Computed values

Task: estimate the r2SCAN result for MgPt4CuGa2 (R-3m, No. 166).
Answer: Pt 5d partial density of states at the Fermi level per eV per Pt atom 0.43, Cu 3d partial density of states at the Fermi level per eV per Cu atom 0.13, Ga 4s partial density of states at the Fermi level per eV per Ga atom 0.071 and Ga 4p partial density of states at the Fermi level per eV per Ga atom 0.38

Task: estimate the r2SCAN result for MgTiNb (Cmme).
Answer: density of states at the Fermi energy 0.88 per eV per atom